First-principles data

Calculations on ordered Ba0.5Sr0.5TiO3 in Fm-3m with DFT (PBE) (remark: doubtful: the cell and its end members may not have kept one structure) yield a mixing energy relative to SrTiO3 and BaTiO3 in the I4/mcm structure of 7.837 meV per atom.